First-principles data

In2NiZr (Cmcm) by r2SCAN meta-GGA => λ at the reflectance dip 390 nm, reflectance R(λ_dip) 43 %